Simulation summary

At the r2SCAN+rVV10 level, Mg4 supported on H-capped Si(111), with a single H atom per top-layer Si atom (energetically best mounded or standing shape) shows a shortest Mg-Mg distance within the cluster of 3.03 Å, a shortest distance to a surface H atom of 3.04 Å, a net Bader charge on the cluster of 0.19 e, a net Hirshfeld spin moment on the cluster of 0.0 μB and an adhesion energy against the free cluster frozen in this shape (positive if bound) of 0.32 eV.